Simulation summary

P63/mmc Os(10-10) on Fm-3m ThP(100)
functional: r²SCAN+rVV10
separation work: 4.23 J/m^2
d_min (film–substrate): 2.29 Å
contact potential difference: 2.27 eV

Fm-3m Mg2Si(111) on Fd-3m Ge(111)
functional: r²SCAN+rVV10
separation work: 1.20 J/m^2
d_min (film–substrate): 2.62 Å
interface dipole potential step ΔV: -1.69 eV

Sc5Si3(10-10)/HgCdO2(11-1)
functional: r²SCAN+rVV10
d_min (film–substrate): 1.81 Å
interface dipole potential step ΔV: -1.10 eV

Ga0.4375In0.5625As/In0.25Al0.75As0.875Sb0.125 heterojunction grown on InP(001)
functional: HSE06+SOC
conduction band offset (In0.25Al0.75As0.875Sb0.125 relative to Ga0.4375In0.5625As): 0.846 eV
valence band offset (Ga0.4375In0.5625As relative to In0.25Al0.75As0.875Sb0.125): 0.208 eV
calculated band gap Eg of Ga0.4375In0.5625As: 0.601 eV
calculated band gap Eg of In0.25Al0.75As0.875Sb0.125: 1.66 eV

Ba2Nb5O9(001)/Au(100)
functional: r²SCAN+rVV10
separation work: 1.67 J/m^2
d_min (film–substrate): 3.54 Å
contact potential difference: -3.03 eV

CaF2(111)/Zn2V2O7(110)
functional: r²SCAN+rVV10
separation work: 0.865 J/m^2
d_min (film–substrate): 2.10 Å
interface dipole potential step ΔV: -0.996 eV

Pnma SrHfO3(010) on Pm-3m SrTiO3(110), fit 4
functional: r²SCAN+rVV10
separation work: 1.52 J/m^2
d_min (film–substrate): 1.85 Å
interface dipole potential step ΔV: -0.145 eV

B6 Ga1 Ta2 Zr2 (space group #166)
functional: r²SCAN
mass density: 9.10 g/cm^3
decomposition energy (negative if stable): 91 meV atom⁻¹
crystal binding energy relative to isolated atoms: 6.93 eV per atom
N(EF): 0.27 per eV per atom